Calculated properties

Calculations on Lu2MoN2O2 (P-6m2) with MACE-MPA-0 (machine-learned potential) yield a volume of 14.2 Å³/atom.
Calculations on Al2As7B3Ga2 (I-4m2) (uniaxial strain ∥ [100]: -2.4%) with PET-MAD-S 1.6 (machine-learned potential) yield a volume of 18.4 Å³/atom.
With PET-MAD-S 1.6 (machine-learned potential), we obtain for AlGa2InSb4 (Cm) (remark: without LO-TO splitting) a top optical phonon of 310 cm-1.
Calculations on In3O6Sc (Cm) with PBEsol yield a calculated band gap of 1.68 eV.